Calculated properties

At the transition-state theory on r2SCAN+rVV10 level, the reaction GaEt3 → GaEt2* + Et* (dissociative adsorption) on unpassivated monoclinic HfO$_2$(-111) surface (1.31 nm² cell) (remark: this method missed its lab check on barriers; a lower path may exist) shows a log10 of the rate constant of crossing the barrier in s⁻¹ (from the adsorbed state, 100 °C) of 6.3, a log10 of the rate constant of crossing the barrier in s⁻¹ (from the adsorbed state, 200 °C) of 7.8, a log10 of the rate constant of crossing the barrier in s⁻¹ (from the adsorbed state, 300 °C) of 8.7 and a log10 of the rate constant of crossing the barrier in s⁻¹ (from the adsorbed state, 400 °C) of 9.4.
At the DFT (r2SCAN) level, a vacancy–nitrogen defect pair (VGa–NO) in β-gallia (on the Ga site with 4 O neighbours at a mean 1.84 Å and the O site with 3 Ga neighbours at a mean 1.87 Å, net spin 1 μB at charge +1 and 2 μB at charge 0, in a metastable form at charge +1) (remark: it has rearranged away from the named sites; the same atoms are lower as another defect; one charge is never the lowest (negative U); such energies were too low in their lab check) shows a vertical photoionization energy (electron release from charge 0) of 3.01 eV.
At the r2SCAN on HSE06 geometries level, a phosphorus–magnesium defect pair (PSi–MgSi) in 4H-silicon carbide (4H polytype, charge +1, spin 1, on the quasi-cubic site of Si and the quasi-cubic site of Si, about C1 symmetry, nucleus: C with 3 Si at 1.85 to 1.87 Å and 1 Mg at 2.15 Å, with the most spin) shows a net spin on the atom (in its Voronoi cell) of 0.484 electrons.
At the harmonic transition-state theory on optB88-vdW//rev-vdW-DF2 level, the reaction Ti(N(CH3)2)3(Cp)* → Ti(N(CH3)2)2(Cp)* + N(CH3)2* on Si-terminated C54-TiSi2(111) precovered with 3.3 N(CH3)2 per nm² (1.82 nm² cell) (remark: the same calculation in rev-vdW-DF2 missed its lab check on clean surfaces' barriers; may be too fast, as any rise to the separated fragments isn't counted) shows a log10 of the forward rate constant in s⁻¹ (200 °C) of -8.1, a log10 of the forward rate constant in s⁻¹ (300 °C) of -4.8, a log10 of the forward rate constant in s⁻¹ (400 °C) of -2.5 and a log10 of the reaction probability per collision from the gas (300 °C, if the layer doesn't block it) of -15.3.
At the LAK on r2SCAN geometries level, an In atom (bonded to 6 O; to 5 O without the defect; 3.57 Å from the defect) at an O vacancy (charge 0; the missing O was bonded to 1 In and 2 Ga; nearest metals Ga at 1.6 Å, In at 1.9 Å, Ga at 2.4 Å, Zn at 2.8 Å and In at 3.6 Å) in amorphous In-Ga-Zn oxide (In:Ga:Zn = 1:2:1) (remark: such values missed their lab check, which had only other elements; a learned potential made the glass) shows a quadrupole coupling C_Q of ¹¹⁵In of 339 MHz.
According to r2SCAN+rVV10, the ligand transfer F* + Ga(CH3)3 → CH3* + GaF(CH3)2, which hands CH3 to a top Sn atom (originally bonded to 6 F) on SnF$_4$ (001) (1.65 nm² cell) has a length of the new C-Sn bond in the product of 2.10 Å.
According to DFT (r2SCAN), a Zn atom (bonded to 3 O; to 4 O without the defect; 2.35 Å from the defect) at an O vacancy (charge +2; the missing O was bonded to 1 In and 3 Zn; nearest metals Zn at 2.3 Å, Zn at 2.3 Å, Zn at 2.5 Å, In at 2.5 Å and Zn at 3.1 Å) in amorphous oxide of In and Zn in the atomic ratio 1:3 (remark: such values missed their lab check; a learned potential made the glass; includes a lasting rearrangement of the glass) has a quadrupole coupling C_Q of ⁶⁷Zn of 49.8 MHz and a field-gradient asymmetry η of 0.17.
At the hybrid DFT (HSE06) level, a carbon–gold defect pair (C$_{\mathrm{i}}$–Au$_{\mathrm{Si}}$) in diamond cubic silicon [Fd-3m] (net spin 1 μB at charge 0 and 0 μB at charge -1) (remark: the spin is unsure; the same atoms are lower as another defect; may be a broken-symmetry spin state; such values missed their lab check) shows an emission width at 0 K (electron capture at charge 0) of 0.11 eV and an emission width at 0 K (hole capture at charge -1) of 0.10 eV.